Calculated properties

Compound	Space group	Functional	Theoretical least direct gap [eV]	Theoretical band gap with spin-orbit coupling [eV]
FrKAu2	Amm2	r²SCAN	0.31	0.00